Simulation summary

We ran DFT (r2SCAN) on the (130) surface of Ti6SiN4 [Cmcm] and found that its electron work function is 3.51 eV. When InAlSe2 [C2/c] is calculated with DD-r2SCANH with spin-orbit coupling, the DD-r2SCANH minimum direct gap minus fundamental gap is 0.42 eV. We ran DFT (r2SCAN) on a neutral Te vacancy defect (Vac_{Te}) in Ba3SiTeSe4 [I4/mcm] (Te-rich) and found that its E_form is 3.75 eV. In experiments on MoSe2 (P63/mmc), the cohesive energy is 4.55 eV per atom (heats of formation). In experiments on MoSe2 (hexagonal, P63/mmc), the density is 6.9 g/cm³ (298 K). We ran r2SCAN+rVV10 on 3R-MoSe2 [R3m] and found that its density ρ is 6.81 g/cm³, its ΔE vs. competing phases is -235 meV/atom and its E_coh per atom is 4.56 eV per atom.